Computed values

low-density amorphous InGaZnO4 (mass density 4.75 g/cm³) containing an H_i defect, 168-atom sample no. 7, Fermi level at the conduction band minimum, against ½H2
functional: DD-PBE0
remark: a learned potential made the glass; the activation energy is too high, to judge by measurements
lowest formation energy plus long-range migration barrier (charge +1): 1.20 eV